{"compound": "Ag2TeI6", "space_group": "P-31m, trigonal", "method": "r2SCAN+D3(BJ)", "remark": "doubtful", "directional harmonic mean hole mass ⟨1/m_h*⟩⁻¹ [m0]": 0.857}
{"compound": "MgCd2ZnTeS3", "space_group": "Cm, monoclinic", "method": "r2SCAN", "directional harmonic mean hole mass ⟨1/m_h*⟩⁻¹ [m0]": 0.398, "excess enthalpy over a mechanical mixture of P-42m MgCd2ZnTe4 and P-42m MgCd2ZnS4 [meV per atom]": 38.65}
{"compound": "Ag3Bi3ZrS8", "space_group": "R-3m", "method": "PBEsol", "directional harmonic mean hole mass ⟨1/m_h*⟩⁻¹ [m0]": 0.206}
{"compound": "InGaAl6Sb8", "space_group": "Cm, monoclinic", "method": "r2SCAN", "directional harmonic mean hole mass ⟨1/m_h*⟩⁻¹ [m0]": 0.198, "excess enthalpy over a mechanical mixture of P3m1 InAl3Sb4 and P3m1 GaAl3Sb4 [meV per atom]": -0.245}